Simulation summary

* GaN(10-10), with one OH on each top Ga and one H on each top N, after adsorbing 4.1 HCl per nm², 0.99 nm² cell: rev-vdW-DF2//r2SCAN+rVV10 (remark: a rebuilt layer, which a real surface needn't reach) shift of the vacuum level from the unmodified surface (against the potential deep in the slab) 1.28 eV